Computed values

a Ga vacancy near the interface of pseudomorphic In0.5Ga0.5As on InP(001), 8.1 Å into the In0.5Ga0.5As from interface 1, at a site bonded to 4 As
functional: HISS
remark: one site in one model; a broken-symmetry spin state; the same calculation in HSE06 missed its lab check
effective U for charge state -2: 0.27 eV

rutile SnO2 [P42/mnm], vacancy of O, net spin 1 μB at charge +1 and 0 μB at charge 0
functional: DFT-r2SCAN
remark: from an extrapolated curve; such barriers missed their lab check, and real ones can be far lower
Marcus activation energy for electron capture by the defect in charge state +1: 0.08 eV
Marcus-theory energy barrier to hole capture, initial charge 0: 0.21 eV

KTaO3 (potassium tantalate) [Pm-3m, no. 221], cubic perovskite phase, loaded in tension along [110] under uniaxial-stress conditions
functional: DFT-r2SCAN
remark: run without spin, though a magnetic state lies lower at the highest stress; past the first instability in r2SCAN
bond distance r_K–O (bond with the largest elongation, ε_tensile = 1%): 2.850 angstrom
bond distance r_K–O (bond with the largest elongation, ε_tensile = 2.5%): 2.892 angstrom
bond distance r_K–O (bond with the largest elongation, ε_tensile = 5%): 2.963 angstrom
bond distance r_K–O (bond with the largest elongation, ε_tensile = 7.5%): 3.033 angstrom
bond distance r_K–O (bond with the largest elongation, ε_tensile = 10%): 3.104 angstrom
bond distance r_K–O (bond with the largest elongation, ε_tensile = 12.5%): 3.174 angstrom

AlP:S (F-43m, N_S = 7.6×10²⁰ cm⁻³, 3.12% of P sites), non-SOC calculation, ordered array of neutral impurities, host at its undoped r2SCAN lattice constants
functional: TASK on r²SCAN geometries
remark: not checked against measurements
Fermi level referenced to the CBM in the charged, jellium-compensated undoped cell with as many conduction electrons: 0.376 eV

ZnO (P63mc) with Bi on 6.25% of the Zn sites (2.6×10²¹ cm⁻³), periodic array of neutral dopants, at the undoped r2SCAN lattice, no spin-orbit coupling
functional: LAK on r²SCAN geometries
remark: not checked against measurements
Fermi level referenced to the CBM in the charged, jellium-compensated undoped cell with as many conduction electrons: 1.746 eV

bare (10-10) face of GaN, C atom (bonded to 3 F and C; one of 2 alike) of intact adsorbed hexafluoroacetylacetone (enol), at a coverage of 1.01/nm²
functional: r²SCAN on r²SCAN+rVV10 geometries
remark: at best metastable, as a reacted form is lower; less sure, as electrons probably drifted into a level that the hole pulls down
Bader charge on core-ionised C, counting the hole's positive charge: 0.90 e
extra electrons in the adsorbate's Bader volumes with the core hole relative to the ground state (overestimate of charge transfer): 0.25

nitrided GeO2 on Ge(001), Ge atom (bonded to 3 Ge at 2.47 to 2.59 Å; 0.0 Å from the defect's centre; 0.9 Å into the Ge from the interface) at a Ge dangling bond (backed by three Ge) (charge 0; spin moment 1 μB; 0.9 Å into the Ge from the interface) in a stack
functional: DFT-HSE06
remark: one small model of the interface
IAO-derived net atomic charge q(Ge) in the ground state: 0.06 e

Mo2C (dimolybdenum carbide) [Pbcn, no. 60], titanium diffusing by the vacancy mechanism, on the Mo site, paired with a V_Mo, axes a < c < b
functional: DFT-r2SCAN
remark: not checked against measurements; activation energies built on it missed their lab check
migration energy along [100]: 2.66 eV
upper estimate of the hopping barrier for two-dimensional migration within the (010) plane: 2.67 eV
upper-bound activation energy for migration in three dimensions: 2.74 eV
E_saddle,max (solute hops) − E_min (solute–vacancy pair): 2.66 eV

Σ9 (221)[1-10] symmetric tilt GB in fcc Cu with substitutional Te, one Te atom per 0.39 nm² of GB area, tension normal to the GB at 0 K, lateral lattice parameters fixed, 80-site bicrystal, minimum width 5.1 Å, GB spacing 12 Å
functional: DFT-r2SCAN
remark: not checked against measurements; less sure, as a step didn't converge; the boundary with Te gave way in part first, so it may depend much on the loading steps
ideal tensile strength change Δσ_max/σ_max(clean GB): -32.1 %

Si2N2O (disilicon dinitride oxide) [Cmc21, no. 36], C_{N}-O_{N} complex, charge +1, spin 1/2, about C1 symmetry, nucleus: Si with 2 O at 1.59 to 1.78 Å, 1 N at 1.69 Å and 1 C at 1.79 Å, 1.79 Å from the atom with the most spin
functional: DFT-HSE06
site spin magnetisation (Voronoi-cell integration): 0.018 electrons
local s-channel spin population (PAW-sphere projection): -0.005 electrons
p contribution to the site's PAW-sphere spin magnetisation: -0.005 electrons
d contribution to the site's PAW-sphere spin magnetisation: 0.011 electrons

B1-phase GaN with Ca occupying 25% and Sn occupying 25% of cation sites, σ = 0, single SQS configuration, Ga24Ca12Sn12N48
functional: DFT-PBEsol
remark: the same calculation in r2SCAN+rVV10 missed its lab check
energy relative to the wurtzite-type (B4) structure: 236.0 meV per formula unit

am-Ga2O3, O atom (bonded to 3 Ga at 1.83 to 1.93 Å), pristine structure from quench run 6
functional: HSE06 on r²SCAN geometries
remark: such values missed their lab check; a learned potential made the glass
NQCC C_Q for ¹⁷O: 5.82 MHz

Ta3N5 in non-crystalline form, reaction Ta-N + HCl → Ta-Cl + H-N of one molecule with one Ta-N bond, one representative scissile bond (2.06 Å), attacked Ta centre bound to 5 N, leaving-group N bound to 4 Ta at 100°, 112° and 134° to the scissile bond
functional: r²SCAN+rVV10
remark: this method missed its lab check on reaction energies; a learned potential made the glass; other bonds change too; the search is unsure in glasses with a metal; the molecule splits at another bond first; the attacked bond doesn't fully break
Gibbs free energy of reaction at 25 °C with each gas at 1 bar: 2.54 eV
Gibbs free energy of reaction at 400 °C with each gas at 1 bar: 3.18 eV
Gibbs free energy of reaction at 900 °C with each gas at 1 bar: 4.00 eV

hexagonal lanthanum oxide [P-3m1, no. 164], Co_{La}, chemical potentials referenced to the elemental phases
functional: DFT-HSE06
remark: a hybrid suits this metal reservoir poorly; not checked against measurements
defect formation energy with EF halfway between the VBM and CBM: 5.71 eV
lowest-formation-energy charge state at midgap: -1 e
formation energy E_f of the defect with charge +4 for a Fermi level at the top of the valence band: 2.69 eV
formation energy E_f of the defect with charge +3 for a Fermi level at the top of the valence band: 3.38 eV
formation energy E_f of the defect with charge +1 for a Fermi level at the top of the valence band: 5.25 eV
formation energy E_f of the defect with charge 0 for a Fermi level at the top of the valence band: 6.23 eV

hydroxylated α-cristobalite SiO2(101) (single silanols, 4.9 OH/nm²), C atom (in C10H16, which has no bond to the surface; bonded to 3 H and C; one of 5 alike) of reacted Sr(C5Me5)2 (split into C10H15Sr (on O) and C10H16 (with H from the slab, with no bond to the surface)), at a coverage of 0.61/nm²
functional: HSE06 ΔSCF on r²SCAN+rVV10 geometries
remark: not checked against measurements; other products may be lower
core-level C 1s binding-energy shift (relative to C bonded to 3 H and C in gaseous Sr(C5Me5)2): 0.12 eV

the reaction TaI5* + H* → TaI4* + HI* on Si-terminated TaSi2(10-12) precovered with 13.8 H per nm², 1.53 nm² cell
functional: r²SCAN+rVV10//rev-vdW-DF2
remark: the same calculation in rev-vdW-DF2 missed its lab check on clean surfaces' barriers; the surface itself rearranges; the layer rearranges into a higher form than its reference, and a lower one may exist; the clean surface was searched harder than the layer; only an estimate, as no saddle converged; it binds differently on the clean surface; the clean surface's value is doubtful
TS energy shift, covered minus clean surface, gas-referenced: 1.26 eV

Cu2Al3 [P-3m1], interstitial C, having pushed one Cu off its site
functional: DFT-r2SCAN
distance from the C defect atom to the nearest Cu site of the perfect lattice: 0.98 angstrom

Ni [Fm-3m], P migration by the interstitial mechanism, ferromagnetic, under 1 bar of P2, as if the solution stayed dilute and no compound formed
functional: PBEsol + harmonic transition-state theory on rescaled RPBE geometries and vibrations
remark: not checked against measurements
log₁₀[Φ/(atoms m⁻¹ s⁻¹)] at 100 °C: 2.1
log₁₀[Φ/(atoms m⁻¹ s⁻¹)] at 400 °C: 9.4
log₁₀[Φ/(atoms m⁻¹ s⁻¹)] at 800 °C: 12.8

MgO (magnesium oxide) [Fm-3m, no. 225], Ni_{Mg}, charge +1, spin 1/2, about D4h symmetry, nucleus: Ni with 6 O at 1.94 to 2.13 Å, part of the defect and with the most spin
functional: DFT-HSE06
remark: not checked against measurements
NQCC of ⁶¹Ni: -42.0 MHz
EFG asymmetry parameter η: 0.00

Mo3Al [Pm-3n], Li on Mo's site
functional: DFT-r2SCAN
remark: not checked against measurements
defect formation energy of dissolved Li, chemical potentials fixed by bulk Li and bulk Mo: 1.88 eV

non-crystalline Al2O3 carrying 7.2 OH per nm² of surface, N atom (bonded to C and Mo; accepting an H bond from O; one of 2 alike) of intact adsorbed Mo(NtBu)2(NMe2)2, at a coverage of 0.45/nm²
functional: HSE06 ΔSCF on r²SCAN+rVV10 geometries
remark: not checked against measurements; one small patch, and a learned potential made the glass; the surface is metastable, as it has a lower form; at best metastable, as a reacted form is lower; a bond of the surface opens
core-level N 1s binding-energy shift (relative to N bonded to C and Mo in gaseous Mo(NtBu)2(NMe2)2): 0.77 eV

amorphous indium gallium zinc oxide with an atomic ratio of In:Ga:Zn = 5:1:6, O atom (bonded to 2 In and 2 Zn; 3.80 Å from the defect) at interstitial H (charge -1; as H on metal; nearest metals Zn at 1.6 Å, In at 2.0 Å, Zn at 2.4 Å, Zn at 2.6 Å and Zn at 3.2 Å)
functional: HSE06 on r²SCAN geometries
remark: such values missed their lab check; a learned potential made the glass; usually not the lowest form at this charge; includes a lasting rearrangement of the glass
NQCC C_Q for ¹⁷O: 2.72 MHz

rock-salt lead selenide, Si_{i}
functional: DD-RSH-CAM + a hydrogenic model with r²SCAN's band mass
remark: a lower state may be missing; spin-orbit coupling matters here, and is left out; this method missed its lab check
(+2/+1) defect level above the top of the valence band: 0.54 eV
(+2/+1) defect level below the bottom of the conduction band: 0.00 eV
(+1/0) defect level above the top of the valence band: 0.54 eV
(+1/0) defect level below the bottom of the conduction band: 0.00 eV

h-boron nitride, Si_{B}-V_{B} complex, at the measured lattice, charge -1, spin 1/2, about C1 symmetry, nucleus: B with 3 N at 1.40 to 1.47 Å, 1.4 Å from the atom with the most spin
functional: DFT-HSE06
remark: in a test radical the isotropic part was over 25% off the all-electron value
smallest-magnitude principal value of the ¹¹B hyperfine tensor: 0.95 MHz
intermediate-magnitude principal value of the ¹¹B hyperfine tensor: -11.6 MHz
largest-magnitude principal value of the ¹¹B hyperfine tensor: -15.5 MHz
core-polarization contribution to the ¹¹B isotropic hyperfine coupling constant: 1.82 MHz

migration of the complex of substitutional Ge and a vacancy on Ru sites along the Σ3 (112) symmetric tilt grain boundary about [1-10] in CsCl-structured RuAl
functional: DFT-PBEsol
remark: not checked against measurements; the defect's lowest form includes an antisite, and might come apart; a path might leave an antisite behind
migration barrier along [1-10]: 2.24 eV
migration barrier along [11-1]: 2.94 eV
minimum migration barrier over directions, relative to the bulk value: -0.28 eV
migration barrier in the easiest direction minus the bulk's, plus the segregation energy: -1.36 eV

ZrB2 (zirconium diboride) [P6/mmm, no. 191], V_Zr–Cl complex, Cl coordinated by 4 B and 2 Zr
functional: r²SCAN+rVV10 on rescaled r²SCAN geometries
remark: not checked against measurements
interstitial Cl–vacancy binding energy without zero-point correction (positive = attractive): 7.33 eV
Cl–vacancy binding energy (relative to interstitial Cl, positive for attraction, with r2SCAN ZPE correction): 7.38 eV

5-atom Au nanocluster on a single-layer 1T-SnS2 nanosheet, most stable configuration found, no reaction with the surface
functional: r²SCAN+rVV10
remark: this method missed its lab check
formation energy per atom with respect to bulk metal: 1.29 eV
binding energy per atom relative to free atoms (positive = bound): 2.52 eV
energy to split into supported clusters of 3 and 2 atoms: 1.54 eV

diamond (carbon), As_{C}-N_{C} complex, charge +1, spin 1/2, about Cs symmetry, nucleus: N with 2 C at 1.44 Å and 1 As at 1.71 Å, part of the defect, 2.05 Å from the atom with the most spin
functional: PBEsol on HSE06 geometries
isotropic part of the nitrogen-14 hyperfine tensor: 100 MHz
axial part b of the ¹⁴N hyperfine interaction (A∥ = a_iso + 2b): 8.84 MHz
CQ(¹⁴N): -4.49 MHz
site spin magnetisation (Voronoi-cell integration): 0.169 electrons

In-Zn-O in the amorphous phase (In:Zn at. ratio 1:1), In atom (neighbours O at 2.13, 2.19, 2.20, 2.23 and 2.26 Å; H at 1.95 Å; nearest metal Zn at 3.07 Å; 1.95 Å from the defect) at an O vacancy holding one H (charge -1; as H on metal; the missing O was bonded to 3 In; nearest metals In at 2.1 Å, In at 2.2 Å, In at 2.3 Å, Zn at 3.1 Å and Zn at 3.2 Å)
functional: r²SCAN ΔSCF
remark: not checked against measurements; a learned potential made the glass; it may ionize in a larger cell; metals trap two of the electrons, and in HSE06 such forms are almost never as stable as charge +1; without the cell's charged background, about 0.2 eV higher per unit of positive charge
ΔBE(In 3d) relative to the In mean in the defect-free film: -0.08 eV

short-circuited Ir(001)/PbZr0.5Ti0.5O3(001)/Ir(001) capacitor with a tetragonal P4mm film, 16 cation planes thick, ending in (Zr,Ti)O2 below and PbO above, ordered alloy, fcc Ir strained to fit the film, abrupt single-domain model, polarized away from the top interface, at the interface that the polarization points toward
functional: r²SCAN+rVV10
remark: not checked against measurements
2D density of O(film)···Ir(electrode) close contacts: 9.4 per nm²
minimum O(film)–Ir(electrode) interatomic distance d_min: 2.10 angstrom
avg. contact length, film O to electrode Ir: 2.16 angstrom
2D density of Ti(film)···Ir(electrode) close contacts: 12.6 per nm²
minimum Ti(film)–Ir(electrode) interatomic distance d_min: 2.71 angstrom
avg. contact length, film Ti to electrode Ir: 2.78 angstrom

monoclinic zirconia [P21/c, no. 14], Hf_{Zr}-O_{i} complex, charge -1, spin 1/2, about C1 symmetry, nucleus: O with 3 Zr at 2.05 to 2.16 Å, 2.51 Å from the atom with the most spin
functional: r²SCAN on HSE06 geometries
remark: this charge is never the stable one; the sign means little, as η is near 1
¹⁷O CQ: 0.74 MHz

near-interface oxygen vacancy in a-La2O3/a-HfO2, 1.2 Å deep in the a-HfO2 layer measured from interface 2, bonded to 3 Hf and 1 La
functional: DFT-r2SCAN
remark: one site in one model; the glass itself may hold the carrier; a lower structure may be missing; the same calculation in HSE06 missed its lab check
Fermi level above the amorphous La2O3 VBM at which charge states +2 and 0 have equal formation energy: 3.29 eV